Task: estimate the PBEsol result for the (001) rock-salt GaTe surface (17.4 Å slab).
Answer: WF 4.52 eV

Q: What does r2SCAN give for Pb5CdSe3Te3 in Pmm2, No. 25?
A: The calculated largest energy gap near the Fermi level is 0.666 eV and the calculated HOMO-LUMO gap is 0.666 eV.

Task: estimate the HSE06 result for the (101) surface of Rb2TeBr6 in I4/m (18.6 Å film).
Answer: conduction band minimum below the vacuum level 3.63 eV

Q: What does PBEsol give for the (11-20) face of V2O3 (vanadium oxide) in R-3, No. 148 (4.8 Å slab)?
A: The total magnetic moment per atom is 0.40 μB/atom.

Task: estimate the PBEsol result for the (10-10) face of HfTaGaC (hafnium tantalum gallium carbide) in P-3m1, No. 164 (13.7 Å slab).
Answer: WF 4.05 eV

Task: estimate the HSE06 result for the (11-20) face of TaVMoC2 (tantalum vanadium molybdenum carbide) in R3m, No. 160 (4.5 Å slab) (remark: doubtful: it includes the strain energy of another functional's geometry).
Answer: specific surface energy 3.24 J m⁻²

Task: estimate the LDA result for a neutral In vacancy (VIn) in InGaBP3 in Cm, No. 8 (36 atoms per supercell, pure elements as reference) (remark: doubtful: it includes the strain energy of another functional's geometry).
Answer: defect formation enthalpy ΔHf 3.12 eV

Task: estimate the r2SCAN result for CrRu2Co in P4/mmm (remark: doubtful).
Answer: DOS near EF (about ±0.4 eV) 0.985 states/eV per atom, spin polarization near the Fermi level -16.54 % and largest local spin magnetic moment μ_spin 2.680 μ_B

Q: What does r2SCAN give for Zr substituting for Ti in L12 TiAl3 in Pm-3m (1 in 8)?
A: The unit-cell parameter a is 3.973 angstrom, the mean distance between the dopant and its 12 nearest neighbours is 2.850 angstrom and the ΔV_atom/V_atom is 1.314 %.

Task: estimate the PBEsol result for a neutral P vacancy (VP) (site 3 of 4) in Au4InP10 (gold indium phosphide) in R3m, No. 160 (30 atoms per supercell, pure elements as reference).
Answer: defect formation enthalpy ΔHf 1.48 eV

Q: What does HSE06 give for the neutral Li interstitial (Li_i) in MgCd2SeTe2 in C2, No. 5 (24 atoms per supercell, pure elements as reference) (remark: doubtful: it includes the strain energy of another functional's geometry)?
A: The defect formation enthalpy ΔHf is 0.17 eV.

Task: estimate the rVV10 result for ScHf2Si2 (scandium hafnium silicide) in P4/mbm, No. 127.
Answer: DOS near EF (about ±0.4 eV) 0.802 states/eV per atom